First-principles data

Within PET-OMAD-S+D3(BJ) (machine-learned potential), monoclinic Al1 Ga1 In1 Sb3 (space group Cm) is found to have a Hill-averaged shear modulus G_H of 23.83 GPa, an aggregate Young's modulus Y (VRH) of 62.01 GPa, a Hill-averaged Poisson ratio of 0.301, a Vickers hardness H_V from an empirical formula of 3.598 GPa, a longitudinal acoustic velocity (polycrystalline average) of 3.937 km/s and a polycrystalline transverse sound velocity of 2.100 km/s.
Within MACE-MPA-0+D3(BJ) (machine-learned potential), trigonal ordered Mg0.5Zn0.5O (space group P3m1) is found to have a Hill-averaged shear modulus G_H of 42.51 GPa, an aggregate Young's modulus Y (VRH) of 115.4 GPa and an energy per atom referenced to the Cm structure of 1.53 meV per atom.
Within PET-OMat-S (machine-learned potential), trigonal ordered W0.5Mo0.5N (space group P3m1) (P3m1 configuration, 6% heteroatomic pairs) is found to have a Hill-averaged shear modulus G_H of 202.3 GPa, an aggregate Young's modulus Y (VRH) of 511.7 GPa, a C11 of 610.1 GPa, a C12 of 251.9 GPa, a C13 of 205.2 GPa and a C33 of 722.7 GPa.
tetragonal Ba1 Ge2 O6 Pb1 (space group P4/mmm) was studied in MACE-MPA-0 (machine-learned potential), where its Hill-averaged shear modulus G_H equals 88.35 GPa, its aggregate Young's modulus Y (VRH) equals 223.1 GPa, its C11 equals 219.2 GPa, its C12 equals 123.7 GPa, its C13 equals 123.4 GPa and its C33 equals 231.5 GPa.